Formula & Symmetry & Method & Lowest zone-center optical phonon frequency (negative if imaginary) [cm⁻¹] \\
\hline
tetragonal Nb$_{3}$Mo$_{2}$Co intermetallic & P4/mmm & HSE12 & 76.20 \\
cubic AgAl$_{7}$ intermetallic & Fm-3m & EAM (force field) & 85.50 \\
Heusler Zr$_{2}$TiAl & - & PBEsol & 150.9 \\
hexagonal ordered W$_{0.75}$Mo$_{0.25}$Se$_{2}$ & P-6m2 & r2SCAN+rVV10 & 15.27 \\